monoclinic RbGaGeBr2Cl4 (space group C2) was studied in r2SCAN, where its E_f equals -1.29 eV/atom. Sc4O2SbTe (space group P-6m2) was studied in r2SCAN, where its E_f equals -1.90 eV/atom. Ti3Sn (space group Cmcm) was studied in r2SCAN+SOC, where its E_f equals -0.34 eV/atom. Within LDA, monoclinic Pt2GeO6 (space group C2/m) (remark: doubtful: it includes the strain energy of another functional's geometry) is found to have an E_f of -1.17 eV/atom.